Calculated properties

Compound; Symmetry; System; Method; Remark; Result
monoclinic HfO2; P2_1/c, no. 14; vacancy–Nb complex (V_O–Nb_Hf), O site in a shell of 4 Hf, mean radius 2.20 Å, charge states -1 and -2 with net moments of 2 μB and 1 μB respectively; r2SCAN; "the host also self-traps holes; such values missed their lab check"; emission FWHM at 0 K for hole capture in charge state -2 0.46 eV
α-quartz SiO2; P3221; Au on Si's site, net spin 1 μB at charge -2 and 0 μB at charge -3, in a metastable form at charge -2; r2SCAN; "an unsure charge correction; such values missed their lab check"; emission FWHM at 0 K for hole capture in charge state -3 0.53 eV
4H-SiC; -; B interstitial defect (B_i), total magnetic moment 1 μB for q = +2 and 0 μB for q = +1; HISS; such values missed their lab check; "0 K emission peak width (FWHM) for capture of a CBM electron by the +2 charge state 0.40 eV; emission FWHM at 0 K for hole capture in charge state +1 0.55 eV"
β-Si3N4; P63/m; vacancy of N next to a vacancy of Si, on the N site with 3 Si neighbours at a mean 1.74 Å, net spin 1 μB at charge 0 and 0 μB at charge -1, in a metastable form at charge 0; DD-r2SCAN; such values missed their lab check; "0 K emission peak width (FWHM) for capture of a CBM electron by the 0 charge state 0.70 eV; emission FWHM at 0 K for hole capture in charge state -1 0.65 eV"
C; Fd-3m; Cu on C's site, net spin 3 μB at charge 0 and 2 μB at charge -1; HSE06; such values missed their lab check; "0 K emission peak width (FWHM) for capture of a CBM electron by the 0 charge state 0.20 eV; emission FWHM at 0 K for hole capture in charge state -1 0.23 eV"
Si; -; Sn–Pt complex (Sn_Si–Pt_Si), total magnetic moment 0 μB for q = 0 and 1 μB for q = -1; r2SCAN; "the spin is unsure; such values missed their lab check"; emission FWHM at 0 K for hole capture in charge state -1 0.09 eV
HfZrO4; Pc, no. 7; Cu atom occupying a Hf lattice site (Cu_Hf), total magnetic moment 1 μB for q = -2 and 0 μB for q = -3; HISS; such values missed their lab check; 0 K emission peak width (FWHM) for capture of a CBM electron by the -2 charge state 0.54 eV
GaN; -; Ga vacancy (V_Ga), total magnetic moment 2 μB for q = -1 and 1 μB for q = -2; DD-r2SCAN; such values missed their lab check; "0 K emission peak width (FWHM) for capture of a CBM electron by the -1 charge state 0.41 eV; emission FWHM at 0 K for hole capture in charge state -2 0.37 eV"
AlN; -; Zn atom occupying an Al lattice site (Zn_Al), total magnetic moment 1 μB for q = 0 and 0 μB for q = -1; HISS; such values missed their lab check; 0 K emission peak width (FWHM) for capture of a CBM electron by the 0 charge state 0.55 eV
monoclinic ZrO2; P2_1/c, no. 14; Hg atom occupying a Zr lattice site (Hg_Zr), total magnetization (μB): 0 for q = 0, 1 for q = -1, metastable minimum for q = 0; DD-r2SCAN; "a lower electronic state was found; one charge is never the lowest (negative U); such values missed their lab check"; 0 K emission peak width (FWHM) for capture of a CBM electron by the 0 charge state 0.54 eV
InGaZnO4; P2/m, no. 10; Ga vacancy (V_Ga), ordered cations, spin moment of 1 μB in the -2 charge state and 0 μB in the -3 charge state; r2SCAN; "one charge is never the lowest (negative U); the same atoms are lower as another defect; less sure for a partly filled level; such values missed their lab check"; emission FWHM at 0 K for hole capture in charge state -3 0.34 eV
α-Al2O3; R-3c; Se on O's site, net spin 1 μB at charge +1 and 0 μB at charge 0; HSE06; "one charge is never the lowest (negative U); such values missed their lab check"; "0 K emission peak width (FWHM) for capture of a CBM electron by the +1 charge state 0.73 eV; emission FWHM at 0 K for hole capture in charge state 0 0.68 eV"